Simulation summary

crystal; case; theory; remark; free-surface segregation energy from its most stable form, off the lattice sites beside an empty Co site, in bulk CoSi2 (negative if bound) (solute at its most stable site on either fracture surface) [eV]
Ti_Co at the Σ11 (113)[1-10] symmetric tilt grain boundary in CaF2-type CoSi2; one solute per 0.94 nm² of boundary area; r²SCAN; "not checked against measurements; the host has moments that may be an artifact; the fracture surfaces are metastable"; -2.04